Simulation summary

Calculations on a Cl atom (bonded to Mo, and to Ir of the surface; Cl-Mo 2.64 Å, Cl-surface Ir 2.43 Å) of intact adsorbed MoOCl4 on Ir(111)-(2×2) with 0.25 ML of O in fcc sites (adsorbate coverage of 0.98 per nm²) with PBEsol ΔSCF on r²SCAN+rVV10 geometries (remark: its lab check passed, but had no case like this; at best metastable, as a reacted form is lower) yield a Cl 2p3/2 BE (vs. E<sub>F</sub>, one-point calibration to experiment) of 197.97 eV.

Calculations on a Cl atom (bonded to Hf; 2.3 Å above the adsorbate-free surface's top heavy atom; one of 3 alike) of intact adsorbed HfCl4 on α-quartz SiO<sub>2</sub>(10-10) carrying 7.6 nm⁻² of vicinal silanols (adsorbate coverage of 0.76 per nm²) with HSE06 ΔSCF on r²SCAN+rVV10 geometries (remark: its lab check passed, but had no case like this) yield a Cl 2p3/2 binding energy (referenced to the vacuum level of the adsorbate-free surface, calibrated to one measured line) of 204.97 eV.

Calculations on a Cl atom (in Cl3Si; bonded to Si, and to Hf of the surface; Cl-Si 2.22 Å, Cl-surface Hf 2.67 Å) of the adsorbed product of the step SiCl3* → SiCl2* + Cl* (earlier: Si2Cl6 dissociates at its bond to SiCl3; SiCl3 = trichlorosilyl) on bare monoclinic HfO2(-111) (coverage 0.76 per nm²) with r²SCAN ΔSCF on r²SCAN+rVV10 geometries (remark: its lab check passed, but had no case like this; the product may have lower forms) yield a Cl 2p3/2 binding energy (referenced to the vacuum level of the adsorbate-free surface, calibrated to one measured line) of 204.70 eV.

Calculations on a Cl atom (bonded to Hf, and to 2 Zn of the surface) of intact adsorbed HfCl4 on fluorinated wurtzite ZnO(10-10), with 11.9 F per nm² (coverage 0.75 per nm²) with PBEsol ΔSCF on r²SCAN+rVV10 geometries (remark: its lab check passed, but had no case like this; the surface is metastable, as it has a lower form; at best metastable, as a reacted form is lower; a bond of the surface opens) yield a Cl 2p3/2 binding energy (referenced to the vacuum level of the adsorbate-free surface, calibrated to one measured line) of 205.90 eV.

With PBEsol ΔSCF on r²SCAN+rVV10 geometries, we obtain for a Cl atom (in Cl3Zr; bonded to Zr, and to In of the surface; one of 2 alike) of reacted ZrCl4 (split into Cl3Zr (on In and O) and Cl (on In)) on bare bixbyite In2O3(111) (coverage 0.56 per nm²) (remark: its lab check passed, but had no case like this; other products may be lower) a Cl 2p3/2 binding energy (referenced to the vacuum level of the adsorbate-free surface, calibrated to one measured line) of 203.80 eV.

Calculations on a Cl atom (bonded to As of the surface) of reacted Cl2 (split into Cl (on In) and Cl (on As)) on bare In0.5Ga0.5As(110) (coverage 0.69 per nm²) with r²SCAN ΔSCF on r²SCAN+rVV10 geometries (remark: its lab check passed, but had no case like this; the alloy is an ordered stand-in; other products may be lower) yield a Cl 2p3/2 binding energy (referenced to the vacuum level of the adsorbate-free surface, calibrated to one measured line) of 203.55 eV.

Calculations on a Cl atom (in AlCl2; bonded to Al, and to Ti of the surface; one of 2 alike) of the adsorbed product of the step AlCl3 → AlCl2* + Cl* on bare TiN (100) substrate (adsorbate coverage of 0.86 per nm²) with RPBE ΔSCF on r²SCAN+rVV10 geometries (remark: its lab check passed, but had no case like this; the product may have lower forms) yield a Cl 2p3/2 BE (vs. E<sub>F</sub>, one-point calibration to experiment) of 199.43 eV.

Calculations on a Cl atom (bonded to Al of the surface) of reacted HfCl4 (split into Cl3Hf (on F) and Cl (on Al)) on fluorinated α-Al2O3(1-102), with 8.2 terminal F and 8.2 bridging F per nm² (coverage 0.82 per nm²) with PBEsol ΔSCF on r²SCAN+rVV10 geometries (remark: its lab check passed, but had no case like this; the surface is metastable, as it has a lower form; other products may be lower) yield a Cl 2p3/2 binding energy (referenced to the vacuum level of the adsorbate-free surface, calibrated to one measured line) of 207.74 eV.

Calculations on a Cl atom (bonded to Si; accepting an H bond from N; one of 2 alike) of intact adsorbed SiH2Cl2 on AlN (10-10) face with all top aluminum sites singly occupied by NH<sub>2</sub> and all top nitrogen sites singly occupied by hydrogen (adsorbate coverage of 1.08 per nm²) with HSE06 ΔSCF on r²SCAN+rVV10 geometries (remark: its lab check passed, but had no case like this; partly dissociated, with a bond stretched by over 18%) yield a Cl 2p3/2 binding energy (referenced to the vacuum level of the adsorbate-free surface, calibrated to one measured line) of 201.63 eV.

With RPBE ΔSCF on r²SCAN+rVV10 geometries, we obtain for a Cl atom (in Cl3Mo; bonded to Mo, and to 2 Cu of the surface) of the adsorbed product of the step MoCl4* → MoCl3* + Cl* (earlier: MoCl5 dissociates at its bond to Cl) on bare Cu(111) surface (adsorbate coverage of 1.14 per nm²) (remark: its lab check passed, but had no case like this; the product may have lower forms) a Cl 2p3/2 BE (vs. E<sub>F</sub>, one-point calibration to experiment) of 198.56 eV.

With r²SCAN ΔSCF on r²SCAN+rVV10 geometries, we obtain for a Cl atom (in Cl4W; bonded to W, and to Co of the surface; one of 2 alike) of reacted WCl6 (split into Cl4W (on Co) and 2 × Cl (on Co)) on bare Co(0001) (coverage 1.19 per nm²) (remark: its lab check passed, but had no case like this; other products may be lower) a Cl 2p3/2 BE (vs. E<sub>F</sub>, one-point calibration to experiment) of 198.39 eV.

Calculations on a Cl atom (bonded to Si of the surface) of reacted ClF3 (split into Cl (on Si) and 3 × F (on Si)) on Si<sub>0.5</sub>Ge<sub>0.5</sub>(100) with all dimers as OH–Si–Ge–H, alternating in orientation along the row (adsorbate coverage of 0.82 per nm²) with PBEsol ΔSCF on r²SCAN+rVV10 geometries (remark: one random arrangement of the alloy; other products may be lower) yield a Cl 2p3/2 binding energy (referenced to the vacuum level of the adsorbate-free surface, calibrated to one measured line) of 204.35 eV.